DFT (r2SCAN) run on N occupying the oxygen site in amorphous 4:1:1 In-Ga-Zn oxide, where the removed O had bonds to Ga (2.00 Å), Zn (2.07 Å) and In (2.27 and 2.30 Å) (remark: a learned potential made the glass; not checked against measurements, and a related check on crystals missed; one site in one model) finished: transition level ε(+/-) measured from the VBM = 1.27 eV